First-principles data

transition-state theory on rev-vdW-DF2//r2SCAN+rVV10 (no better than guessing on published processes) predicts that the initial uptake of MoCl5 after the inhibitor 3-hexyne (100 Pa; a layer with a one-molecule gap in each cell wherever it stays) on uncovered Mo(110) vs. NH$_{2}$/NH-terminated amorphous Si$_{3}$N$_{4}$ (4.3 and 4.3 per nm² respectively) (P$_{prec}$ = 10 Pa) (remark: this method missed its lab check on sticking probabilities; first steps on ideal surfaces, not a film's selectivity; one patch of a glass that a learned potential made; the limits are for a further step that takes 1 s or no time; the slab has a lower form; this approach missed its lab check on selectivity; uptake on Mo(110) may be too high; uptake on Si3N4 may be too high) has a lower limit of log10 of the uptake rate on Mo(110) over that on Si3N4 (550 °C) of 0.4 and a upper limit of log10 of the uptake rate on Mo(110) over that on Si3N4 (550 °C) of 1.4.
HSE06 ΔSCF on r2SCAN+rVV10 geometries predicts that a surface Ga atom (bonded to H and 3 O; 0.9 Å below the adsorbate-free surface's top heavy atom) beside reacted trisilylamine (split into H8NSi3 (on O) and H (on Ga)) on amorphous InGaZnO$_{4}$ bearing 6.9 OH groups per square nanometer (at a coverage of 0.86/nm²) (remark: its lab check passed, but had no case like this; one small patch, and a learned potential made the glass; the surface is metastable, as it has a lower form; other products may be lower) has a core-level Ga 2p3/2 binding-energy shift (relative to the substrate's own line) of 0.19 eV.
r2SCAN on HSE06 geometries predicts that the chromium-germanium pair (Cr$_\text{i}$–Ge$_\text{Si}$) in diamond cubic Si (space group Fd$\bar{3}$m, no. 227) (charge +1, spin 5/2, about C2v symmetry, nucleus: Si with 4 Si at 2.33 to 2.42 Å and 1 Cr at 2.47 Å, 2.47 Å from the atom with the most spin, mean of 2 alike) has a net spin on the atom (in its Voronoi cell) of 0.109 electrons.
optB88-vdW//r2SCAN+rVV10 predicts that the reaction HfCp(NMe2)3 → C11H22HfN3* + H* (by C-H scission; HfCp(NMe2)3 = (cyclopentadienyl)tris(dimethylamido)hafnium) at a full inhibitor layer of methanesulfonic acid (bound by MeSO3H → CH3SO3* + ½ H2; 6.1 per nm²), less one molecule per cell, on pristine W(110) (1.48 nm² supercell) (remark: not checked against measurements; the inhibitors move aside, over an unknown barrier) has a reaction energy (from the separated reactants to the adsorbed products) of 1.25 eV.